DFT results

At the r²SCAN level, Na3CdOF3 (P4/mmm) shows a magnetization M of 0.00 μB per atom.

At the r²SCAN level, cubic BaPd₃Si₅ (P2₁3, #198) shows a magnetization M of 0.00 μB per atom.